compound & system & theory & remark & E_f at the most stable site (q = +1) [eV] & formation energy E_f at the most favorable site for charge -1, with the -1 state restricted to the hydride [eV] \\
\hline
H_i in a-In-Sn-O (In:Sn = 5:1) & E_F at CBM, ½H2 as reference state, 155-atom structure no. 3 & HSE06 (relaxed in HSE06) & a learned potential made the glass; not checked against measurements & -1.69 & 0.99 \\